## cubic Si (space group Fd-3m, no. 227), uniaxial tension along [100] superimposed on a constant hydrostatic tensile stress of 2 GPa, other stress components relaxed, stress and strain relative to the hydrostatic state
r2SCAN results
true tensile stress σ at ε = 1%: 1.34 GPa
true tensile stress σ at ε = 2.5%: 3.40 GPa
true tensile stress σ at ε = 5%: 6.89 GPa
true tensile stress σ at ε = 7.5%: 10.4 GPa
true tensile stress σ at ε = 10%: 13.8 GPa
true tensile stress σ at ε = 12.5%: 17.2 GPa

## amorphous InGaZnO4 with 6.9 OH per nm², reaction O-AlCl2* + H2O → O-AlCl(OH)* + HCl (co-reactant's ligand exchange; following O-H* + AlCl3 → O-AlCl2* + HCl; the grafted Al is bonded to one O and one OH of the surface), 1.16 nm² cell
ωB97M-V//r2SCAN+rVV10 results
remark: r2SCAN+rVV10 missed its lab check on barriers; a higher saddle may lie on the way; one patch of a glass that a learned potential made; the barrier may be largely the molecule's release from another site
forward reaction barrier from the adsorbed state: 0.96 eV
transition state energy with respect to the isolated reactants: 0.02 eV
reverse barrier from the adsorbed products: 0.05 eV
overall reaction barrier, maximum energy rise from any state to a subsequent state, including product desorption: 1.33 eV

## amorphous indium gallium zinc oxide with an atomic ratio of In:Ga:Zn = 1:2:1, In atom (neighbours O at 2.10, 2.16, 2.21, 2.22, 2.25 and 2.34 Å; nearest metal Zn at 2.92 Å; 2.89 Å from the defect) at interstitial H (charge 0; as H on metal; nearest metals Zn at 1.7 Å, Ga at 2.5 Å, Ga at 2.8 Å, Ga at 2.9 Å and In at 2.9 Å)
LAK on r2SCAN geometries results
remark: a learned potential made the glass; this form is never the stable one in HSE06
s-orbital spin population in the atom's PAW sphere: -0.001 electrons
spin-up minus spin-down p occupancy of the atom's PAW sphere: -0.002 electrons
d-orbital spin population in the atom's PAW sphere: -0.001 electrons

## an adlayer of atomic O on Cu(111), 0.9 nm² cell
optB88-vdW//rev-vdW-DF2 results
remark: the surface itself rearranges
mean energy of formation per adsorbate from O2(g) at 5.5 per nm²: -1.73 eV
mean energy of formation per adsorbate from O2(g) at 6.7 per nm²: -1.71 eV

## HfO2 (amorphous, 6.7 surface OH per nm²), surface Hf atom (bonded to 7 O, and to F of the adsorbate; 4.4 Å below the adsorbate-free surface's top heavy atom; one of 2 alike) beside reacted ClF3 (split into ClF (with no bond to the surface) and 2 × F (on Hf)), θ = 0.84 nm⁻²
HSE06 ΔSCF on r2SCAN+rVV10 geometries results
remark: its lab check passed, but had no case like this; one small patch, and a learned potential made the glass; its calibration, in a metal, may not carry over; other products may be lower; less sure for a transition metal in a compound
Hf 4f7/2 core-electron binding energy (CEBE) from the adsorbate-free substrate's vacuum level on a scale anchored to one measured line: 20.63 eV

## the product complex of the gas-phase ligand exchange PtF6 + Al(CH3)3 → Pt(CH3)F5 + Al(CH3)2F, triplet
PW6B95-D3(BJ)//ωB97X-D3(BJ) results
remark: not checked against measurements; strong spin-orbit coupling is left out
H_rel (298 K, separated reactants as zero): -620.1 kJ/mol

## the reaction Hacac* → acac* + H* on Pt(111), Hacac: acetylacetone (enol), acac: acetylacetonate
optB88-vdW//rev-vdW-DF2 results
remark: not checked against measurements
ΔEr (each adsorbed species calculated separately): 0.33 eV

## reaction H2O + Ti(OH)3(OTiF3) → TiF3(OH) + Ti(OH)4 in aqueous solution, purely implicit solvation in pure water, undissociated molecules at 1 M
LC-ωPBE-D3(BJ)/SMD//B3LYP-D4 results
remark: checked against only a few measurements
Gibbs free energy change for the reaction at 25 °C: 16.0 kJ/mol

## gaseous PClBr2, name: dibromochlorophosphine
ωB97X-D3(BJ) results
net atomic charge of phosphorus in the Hirshfeld scheme: 0.20 e
net atomic charge of chlorine in the Hirshfeld scheme: -0.07 e
partial charge per Br atom (Hirshfeld): -0.06 e

## pair of neutral Cs and W atoms in vacuum, lowest electronic state found, relative to the separated-atom limit
scalar-relativistic PBE0 results
remark: not checked against measurements; lacks spin-orbit coupling, which matters here
interatomic potential at 1.2 Å: 139.9 eV
interatomic potential at 1.3 Å: 94.15 eV
interatomic potential at 1.4 Å: 63.05 eV
interatomic potential at 1.5 Å: 42.34 eV
interatomic potential at 1.6 Å: 28.49 eV
interatomic potential at 1.8 Å: 12.62 eV

## gaseous CoMe2, name: dimethylcobalt
binary-encounter-Bethe (BEB) theory on Hartree-Fock orbitals with an ωB97M-V threshold results
remark: not checked against measurements; its ionization threshold is unsure; Hartree-Fock's electronic state may differ from DFT's
Maxwellian electron-impact ionization rate coefficient at Te = 2 eV: 2.8e-16 m³/s
Maxwellian electron-impact ionization rate coefficient at Te = 3 eV: 2.1e-15 m³/s
Maxwellian electron-impact ionization rate coefficient at Te = 5 eV: 1.3e-14 m³/s
Maxwellian electron-impact ionization rate coefficient at Te = 10 eV: 6.6e-14 m³/s

## BiCl3 adsorbed on α-cristobalite SiO2(101) with 4.9 × 10¹⁴ single silanols per cm², coverage 0.61 × 10¹⁴ cm⁻², molecular state
rev-vdW-DF2//r2SCAN+rVV10 results
remark: the same calculation in r2SCAN+rVV10 missed its lab check
E_slab+ads − E_slab − E_ads,free: -0.86 eV

## SiCl3CH3(ads) on Mo(110)
RPBE//rev-vdW-DF2 results
remark: the same calculation in rev-vdW-DF2 missed its lab check
chemisorption or physisorption energy (negative if bound): 0.35 eV
formation energy (gas-phase reference states: CH4, SiH4, HCl, H2): -1.62 eV

## a-In-Sn-Zn-O with an In:Sn:Zn atomic ratio of 3:1:2
r2SCAN results
remark: a learned potential made the glass; not checked against measurements
mean first-shell coordination number of O: 3.69

## zinc-blende InP (space group F-43m, no. 216), I incorporated on the P sublattice (I_P)
r2SCAN+rVV10 with HSE06 band edges results
highest stable charge q: 2 e
lowest thermodynamically stable charge state: 0.00 e

## α-Al2O3, Al vacancy defect (Vac_Al), charge -2, spin 1/2, about C1 symmetry, nucleus: Al with 6 O at 1.86 to 1.94 Å, 1.89 Å from the atom with the most spin
r2SCAN on HSE06 geometries results
e²qQ/h of ²⁷Al: -3.18 MHz
Voronoi spin population of the atom: -0.005 electrons